Computed values

Compound, Space group, Case, Method, Work function Φ [eV]
monoclinic Rb2IrO2F4, No. 12, "(110) slab, 20.7 Å thick", DFT (LDA), 4.04
orthorhombic RuWO5, No. 51, "(110) slab, 6.7 Å thick", N12, 5.38
Ca4Pt3, R-3m, "(10-11) surface, 12.4 Å film", OFR2, 2.64
V2TaNb2C5, C2/m, "(110) surface, 11.6 Å film", DFT (PBEsol), 4.25
monoclinic Ag3O4, No. 14, "(010) slab, 13.8 Å thick", DFT (PBEsol), 6.14
tetragonal BaMgPtGe2, No. 119, "(100) slab, 4.4 Å thick", DFT (LDA), 2.93
Pt3Ag7, -, "slab model of the (110) surface, roughly 9 Å in thickness, a {111} face of the cubic parent, outermost silver substituted with mercury", BEEF-vdW, 4.76
tetragonal Ag3Cu2, No. 129, "(101) slab, 8.4 Å thick", DFT (PBEsol), 4.41